When Pd3Pt5 (space group Amm2) is calculated with EAM (force field), the compression modulus is 263 GPa.